Computed values

1. monoclinic (P21/c) Hf0.5Zr0.5O2 with Dy on 12.5% of the cation sites and compensating vacancies on 3.12% of the O sites, stress-free, one quasi-random Hf14Zr14Dy4O62 cell: HSE06 on r2SCAN+rVV10 geometries (remark: not checked against measurements) energy above the polar orthorhombic phase (Pca2_1) -38.4 meV per formula unit
2. H atom transfer from adsorbed AlH(CH3O) to the Al-terminated Al3Ta(110) surface, leaving Al(CH3O)*: harmonic transition-state theory on optB88-vdW//rev-vdW-DF2 (remark: the same calculation in rev-vdW-DF2 missed its lab check on barriers; the saddle is mainly another motion than the bond's breaking) log10(k_f/s⁻¹) at 200 °C 3.9, log10(k_f/s⁻¹) at 300 °C 5.5, log10(k_f/s⁻¹) at 400 °C 6.6, log10 k_b (s⁻¹ per site, unit coverages) at 300 °C 13.1